DFT results

According to r2SCAN, M'-fergusonite EuTaO₄ (at 300 kelvin) has a lattice thermal conductivity of 7.4 W m-1 K-1, a lattice thermal conductivity κ_pure of isotopically pure material of 7.4 W m-1 K-1, a lattice thermal conductivity at a grain size of 100 nm of 4.9 W m-1 K-1, a phonon thermal diffusivity of 2.9 mm²/s, a volumetric heat capacity at constant volume of 2.52 MJ/(m³ K) and a specific-heat-weighted anharmonic phonon linewidth in percent of frequency of 1.7.
At the r2SCAN level, IrF₃ (space group R3̄c) (at 300 kelvin) shows a κL,a of 23 W m-1 K-1, a κL along b of 23 W m-1 K-1 and a phonon thermal conductivity parallel to c of 33 W m-1 K-1.
At the r2SCAN level, Ba2ScO3F (space group I4mm) (at 300 K) shows a κL,a of 4.5 W m-1 K-1, a κL along b of 4.5 W m-1 K-1 and a phonon thermal conductivity parallel to c of 2.8 W m-1 K-1.
According to r2SCAN+rVV10, AgIn₄AlSe₈ (space group P4̄2m) (at 300 kelvin) has a lattice thermal conductivity of 1.7 W m-1 K-1, a lattice thermal conductivity κ_pure of isotopically pure material of 1.7 W m-1 K-1, a lattice thermal conductivity at a grain size of 100 nm of 1.2 W m-1 K-1, a phonon thermal diffusivity of 1.2 mm²/s, a volumetric heat capacity at constant volume of 1.42 MJ/(m³ K) and a specific-heat-weighted anharmonic phonon linewidth in percent of frequency of 2.2.
At the r2SCAN+rVV10 level, HgAl₂Te₄ (space group I4̄) (at 600 kelvin) shows a κL,a of 0.89 W m-1 K-1, a κL along b of 0.89 W m-1 K-1 and a phonon thermal conductivity parallel to c of 0.87 W m-1 K-1.
At the r2SCAN level, A-La₂O₃ (at 300 kelvin) shows a lattice thermal conductivity of 4.1 W m-1 K-1, a lattice thermal conductivity κ_pure of isotopically pure material of 4.1 W m-1 K-1, a lattice thermal conductivity at a grain size of 100 nm of 3.2 W m-1 K-1, a phonon thermal diffusivity of 1.9 mm²/s, a volumetric heat capacity at constant volume of 2.18 MJ/(m³ K) and a specific-heat-weighted anharmonic phonon linewidth in percent of frequency of 3.8.
According to r2SCAN+U, Ca6Ni5O15 (space group P21) (at 600 K) has a lattice thermal conductivity of 2.2 W m-1 K-1, a lattice thermal conductivity κ_pure of isotopically pure material of 2.2 W m-1 K-1, a lattice thermal conductivity at a grain size of 100 nm of 2.0 W m-1 K-1, a phonon thermal diffusivity of 0.65 mm²/s, a volumetric heat capacity at constant volume of 3.38 MJ/(m³ K) and a specific-heat-weighted anharmonic phonon linewidth in percent of frequency of 5.0.
At the r2SCAN level, BaSr2GaO4F (space group I4/mcm) (at 300 K) shows a κL,a of 2.7 W m-1 K-1, a κL along b of 2.7 W m-1 K-1 and a phonon thermal conductivity parallel to c of 3.0 W m-1 K-1.